Calculated properties

Compound; Symmetry; System; Theory; Remark; Result
V_N defect in the interface region of Si2N2O on Si(001); -; site in the amorphous Si2N2O film, 3.2 Å off interface 2, CN = 3 (Si); HSE06; "one site in one model; this method missed its lab check"; effective U for charge state 0 -0.40 eV
diamond cubic Si; Fd-3m; vacancy of Si next to interstitial H, charge -1, spin 1, about C3v symmetry, nucleus: Si with 3 Si at 2.34 to 2.37 Å, with the most spin, mean of 3 alike; r2SCAN on HSE06 geometries; "the ground state is unsure; the isotropic part lacks core polarization"; "Si-29 contact hyperfine constant -233 MHz; ²⁹Si anisotropic HFCC A_aniso (A∥ = A_iso + 2A_aniso) -18.2 MHz"
gas-phase dissociative ionization e⁻ + Pt(MeCp)Me2 → Pt(MeCp)Me⁺ + CH3 + 2 e⁻; -; -; r2SCAN-D4//ωB97X-D3(BJ); not checked against measurements; thermodynamic threshold energy at 0 K 9.20 eV
In_3 cluster on graphene; -; minimum-energy piled-up or vertical arrangement; r2SCAN+rVV10; -; "shortest intracluster In–In distance 2.90 Å; minimum distance to surface C atoms 2.90 Å; Bader net charge on the supported cluster (positive = electron-deficient) 0.44 e; μ_spin(cluster), Hirshfeld 1.4 μ_B; cluster–support adhesion energy, E_adh (gas-phase cluster fixed in the adsorbed geometry as reference, positive for binding) 0.42 eV"
β-Si3N4; P63/m; Se on N's site, on the N site with 3 Si neighbours at a mean 1.73 Å, net spin 1 μB at charge 0 and 0 μB at charge -1; DD-r2SCAN; one charge is never the lowest (negative U); "E(0/−) - E_VBM 4.32 eV; E_CBM - E(0/−) 2.63 eV"
near-interface Ga dangling bond with three N back-bonds at SiO2 on both polar faces of GaN; -; 0.7 Å into the GaN from interface 1, the Ga face, (0001), of GaN against SiO2, total charge 0, reaction: among the atoms of Ga• + HF, a step that breaks Ga-O, Ga-F, Ga-O and O-H and forms Ga-F and H-H; LC-ωPBE; "one path at one site in one model; a more direct path may be much lower; an end point may not be fully relaxed; may include a change elsewhere in the stack; more than one step, with one saddle converged; not checked against measurements"; reverse activation energy 0.89 eV
an isolated pair of neutral Ga and Mo atoms; -; lowest electronic state found, classical scattering by the repulsive part of the potential, by centre-of-mass energy; scalar-relativistic r2SCAN; not checked against measurements; "diffusion cross section at 100 eV 4.27 Å²; diffusion cross section at 300 eV 2.64 Å²; diffusion cross section at 1000 eV 1.43 Å²; diffusion cross section at 3000 eV 0.777 Å²"
reaction AsOI(g) + e⁻ → AsO⁺(g) + I⁻(g) + e⁻; -; -; ωB97M-V//ωB97X-D3(BJ); not checked against measurements; thermodynamic threshold energy at 0 K 7.46 eV